Simulation summary

1. Nb8Si (space group I4/mmm): HSE12 electronic density of states near the Fermi level (within about 0.2 eV) 0.652 states/eV per atom